Simulation summary

Q: What does B3LYP+SOC give for LiCsGeF$_6$ (No. 149)?
A: The computed energy gap is 8.62 eV.